Computed values

## the reaction AlCl2* → AlCl* + Cl* on Al-terminated NiAl(100)
rev-vdW-DF2 results
remark: this method missed its lab check
activation barrier from the adsorbed reactant: 0.14 eV

## Si(110) capped by a monolayer of F, one on each topmost Si, etch step (*Si)SiF3 + Cl(g) → *Si• + SiClF3(g) (Cl• breaking the last Si-Si back bond; once the site has reacted with 2 F2), 1.25 nm² cell
HSE06-D3(BJ)//r²SCAN+rVV10 with a ωB97M-V cluster correction results
remark: r2SCAN+rVV10 missed its lab check on barriers; a barrierless path may exist; semilocal DFT tends to lower or remove radicals' barriers; without the halogen atom's spin-orbit coupling
transition-state energy (relative to the separated reactants): 0.38 eV

## a-InGaZnO4 (low density, 5.53 g/cc), O atom (of a hydroxyl; neighbours Ga at 1.95 Å (which has 4 O), Zn at 1.98 Å (4 O); H at 1.002 Å; 1.0 Å from the defect) at interstitial H (charge +1; as a hydroxyl; nearest metals Ga at 2.3 Å, Zn at 2.3 Å, Zn at 2.7 Å, Ga at 2.8 Å and In at 3.0 Å), 1 eV broadening, energy scale calibrated to ZnO's measured peak
r²SCAN with a full core hole results
remark: not checked against measurements; a learned potential made the glass
peak cross-section of the O K-edge absorption (1st of 2 peaks): 1.35 Mb
peak cross-section of the O K-edge absorption (2nd of 2 peaks): 1.49 Mb

## In-Ga-Zn oxide (amorphous, 1:3:6 metal atomic ratio), O atom (bonded to 1 In, 1 Ga and 2 Zn; 3.56 Å from the defect) at interstitial H (charge +1; as a hydroxyl; nearest metals Ga at 2.4 Å, Ga at 2.5 Å, Zn at 2.8 Å, In at 3.4 Å and Zn at 3.5 Å)
LAK on r²SCAN geometries results
remark: such values missed their lab check; a learned potential made the glass; the sign means little, as η is near 1
quadrupole coupling C_Q of ¹⁷O: -3.02 MHz